With transition-state theory on ωB97M-V//r2SCAN+rVV10, we obtain for bis(ethylcyclopentadienyl)ruthenium adsorbed on a full inhibitor layer of butylphosphonic acid (bound by BuPO3H2 + OH* → PC4H10O3* + H2O; 4.5 per nm²), less one molecule per cell, on hydroxylated m-ZrO$_{2}$(-111) with 4.5 bridging OH/nm² (1.33 nm² periodic slab, gas held at 10 Pa) (remark: not checked against measurements; the reference layer relaxed to a lower form; with estimated vibrations) a log10 of the equilibrium site occupancy (fraction of sites) by the intact molecule at 250 °C, neglecting reactions of -4.4.
With transition-state theory on r2SCAN+rVV10, we obtain for tricarbonyl(trimethylenemethane)ruthenium adsorbed on a full inhibitor layer of methanesulfonic acid (bound by MeSO3H + OH* → CH3SO3* + H2O; 3.4 per nm²), less one molecule per cell, on a-SiO$_{2}$ with a surface OH coverage of 4.1 per nm² (1.45 nm² periodic slab, gas held at 10 Pa) (remark: not checked against measurements; one patch of a glass that a learned potential made; the slab has a lower form; with estimated vibrations) a log10 of the equilibrium site occupancy (fraction of sites) by the intact molecule at 250 °C, neglecting reactions of -6.4.
With transition-state theory on optB88-vdW//r2SCAN+rVV10, we obtain for bis(ethylcyclopentadienyl)ruthenium adsorbed on a full inhibitor layer of bis(dimethylamino)dimethylsilane (bound by SiMe2(NMe2)2 + H* → SiC4H12N* + C2H7N; 2.0 per nm²) on OH/NH-covered β-Si$_{3}$N$_{4}$(0001), with 6.0 OH nm⁻² and 6.0 NH nm⁻² (1.50 nm² periodic slab, gas held at 10 Pa) (remark: not checked against measurements; the slab has a lower form; with estimated vibrations) a log10 of the equilibrium site occupancy (fraction of sites) by the intact molecule at 250 °C, neglecting reactions of -7.5.
Calculations on HfCl4 adsorbed on θ-TaN(0001), with a full layer of NH in the places of the next N (0.89 nm² cell, gas at 10 Pa) with transition-state theory on rev-vdW-DF2//r2SCAN+rVV10 (remark: not checked against measurements; its electronic state is in doubt) yield a log10 of the equilibrium site occupancy (fraction of sites) by the intact molecule at 250 °C, neglecting reactions of -3.3.
Calculations on bis(ethylcyclopentadienyl)ruthenium adsorbed on a full inhibitor layer of acetic acid (bound by AcOH + OH* → C2H3O2* + H2O; 6.7 per nm²) on a-HfO$_{2}$ with a surface OH coverage of 6.7 per nm² (1.19 nm² periodic slab, gas held at 10 Pa) with transition-state theory on ωB97M-V//r2SCAN+rVV10 (remark: not checked against measurements; one patch of a glass that a learned potential made; with estimated vibrations) yield a log10 of the equilibrium site occupancy (fraction of sites) by the intact molecule at 250 °C, neglecting reactions of -6.9.
Calculations on isopropoxodimethylaluminium adsorbed on a full inhibitor layer of acetylacetone (enol) (bound by Hacac + OH* → C5H7O2* + H2O; 3.6 per nm²), less one molecule per cell, on amorphous Al2O3 with 7.2 OH per nm² (1.11 nm² cell, gas at 10 Pa) with transition-state theory on ωB97M-V//r2SCAN+rVV10 (remark: not checked against measurements; a better pose may have been missed; one patch of a glass that a learned potential made; the slab has a lower form; with estimated vibrations) yield a log10 of the equilibrium site occupancy (fraction of sites) by the intact molecule at 250 °C, neglecting reactions of -2.6.
Calculations on tricarbonyl(1,3-cyclohexadiene)ruthenium adsorbed on a full inhibitor layer of bis(dimethylamino)dimethylsilane (bound by SiMe2(NMe2)2 → SiC4H12N* + C2H6N*; 1.1 per nm²) on clean TiN(100) surface (1.78 nm² periodic slab, gas held at 10 Pa) with transition-state theory on rev-vdW-DF2//r2SCAN+rVV10 (remark: not checked against measurements; with estimated vibrations) yield a log10 of the equilibrium site occupancy (fraction of sites) by the intact molecule at 250 °C, neglecting reactions of -11.4.
With transition-state theory on optB88-vdW//r2SCAN+rVV10, we obtain for MoCl5 adsorbed on a full inhibitor layer of imidazole (bound by imidazole → C3H3N2* + ½ H2; 5.9 per nm²) on pristine Mo(110) (1.54 nm² periodic slab, gas held at 10 Pa) (remark: not checked against measurements; each molecule is taken to wait as the bound ion; the adsorbed precursor is ionized, so this holds only at about one per cell; with estimated vibrations) a log10 of the equilibrium site occupancy (fraction of sites) by the intact molecule at 400 °C, neglecting reactions of 0.0.
Calculations on HfCl4 adsorbed on a full inhibitor layer of methanethiol (bound by MeSH → CH3S* + ½ H2; 8.1 per nm²) on pristine W(110) (1.48 nm² periodic slab, gas held at 10 Pa) with transition-state theory on optB88-vdW//r2SCAN+rVV10 (remark: not checked against measurements; with estimated vibrations) yield a log10 of the equilibrium site occupancy (fraction of sites) by the intact molecule at 250 °C, neglecting reactions of -8.0.
Calculations on tricarbonyl(trimethylenemethane)ruthenium adsorbed on a full inhibitor layer of (dimethylamino)trimethylsilane (bound by SiMe3(NMe2) → SiC5H14N* + ½ H2; 1.9 per nm²), less one molecule per cell, on pristine Ru(0001) (1.57 nm² periodic slab, gas held at 10 Pa) with transition-state theory on r2SCAN+rVV10 (remark: not checked against measurements; with estimated vibrations) yield a log10 of the equilibrium site occupancy (fraction of sites) by the intact molecule at 250 °C, neglecting reactions of 0.0.
Calculations on MoO2Cl2 adsorbed on a full inhibitor layer of butylphosphonic acid (bound by BuPO3H2 → PC4H10O3* + ½ H2; 5.4 per nm²) on pristine Cu(111) (1.48 nm² periodic slab, gas held at 10 Pa) with transition-state theory on r2SCAN+rVV10 (remark: not checked against measurements; with estimated vibrations) yield a log10 of the equilibrium site occupancy (fraction of sites) by the intact molecule at 400 °C, neglecting reactions of -10.5.
Calculations on H2 adsorbed on a full inhibitor layer of (dimethylamino)trimethylsilane (bound by SiMe3(NMe2) + H* → SiC3H9* + C2H7N; 2.7 per nm²) on W native oxide, modeled as a-WO$_{3}$ with 4.1 OH/nm² (1.46 nm² periodic slab, gas held at 10 Pa) with transition-state theory on ωB97M-V//r2SCAN+rVV10 (remark: r2SCAN+rVV10 missed its lab check on layers' densities and losses; one patch of a glass that a learned potential made) yield a log10 of the equilibrium site occupancy (fraction of sites) by the intact molecule at 250 °C, neglecting reactions of -7.6.